DFT results

Crystal & Symmetry & System & Functional & Remark & ω$_{max}$(Γ) [cm⁻¹] \\
\hline
Sr$_{5}$BaSSe$_{3}$Te$_{2}$ & Cm, #8 & -0.8% uniaxial strain parallel to [100] & SevenNet-0 (machine-learned potential) & without LO-TO splitting & 180 \\
MgSn$_{3}$O$_{4}$ & Amm2, #38 & shear strain of +4.5% between the [010] and [100] directions & r²SCAN+rVV10 & without LO-TO splitting & 593 \\
Zn$_{2}$AgAu$_{3}$ & P4/mmm, #123 & in the unit cell of Au$_{3}$AgCu$_{2}$ & DFT (PBEsol) & without LO-TO splitting & 194 \\
Co$_{6}$SiGe$_{2}$ & P$\bar{6}$2m, #189 & - & DFT (PBEsol) & without LO-TO splitting & 393 \\
Al$_{2}$InAs$_{3}$ & Pmn2$_{1}$, #31 & - & DFT (PBEsol) & without LO-TO splitting & 364 \\
InSc$_{4}$SiC$_{2}$ & P$\bar{6}$m2, #187 & - & DFT (PBEsol) & without LO-TO splitting & 551 \\
BeCdPH & P3m1, #156 & - & hybrid DFT (HSE06) & without LO-TO splitting & 1322 \\
Ba2Fe2OS2F2 & I4/mmm & - & DFT (PBEsol) & without LO-TO splitting & 452 \\
LaYMn2Ru2P4 & C222 & - & DFT (r2SCAN) & without LO-TO splitting & 449 \\
ordered Si$_{0.75}$Ge$_{0.25}$O$_{2}$ & Pmmm, #47 & - & DFT (PBEsol) & without LO-TO splitting & 912 \\
Zr$_{3}$SiSe & Cmcm, #63 & (001) biaxial strain, ε = +2.4% & MACE-MPA-0 (machine-learned potential) & without LO-TO splitting & 313 \\
Cu$_{5}$AgTa$_{2}$ & P4/mmm, #123 & - & SevenNet-0 (machine-learned potential) & without LO-TO splitting & 220 \\
InNiAu$_{2}$Cu & P3m1, #156 & in the unit cell of CuAu$_{2}$AgIn & DFT (PBEsol) & without LO-TO splitting & 189 \\
AlGa$_{4}$AgSe$_{8}$ & P$\bar{4}$2m, #111 & - & DFT (PBEsol) & without LO-TO splitting & 357 \\
AlB2-type chromium diboride & - & (11$\bar{2}$0)-plane biaxial strain: +2.25%, cell clamped out of plane & hybrid DFT (HSE06) & without LO-TO splitting & 904 \\
FeTi$_{4}$ & I4/m, #87 & at 12 GPa & DFT (r2SCAN) & without LO-TO splitting & 316 \\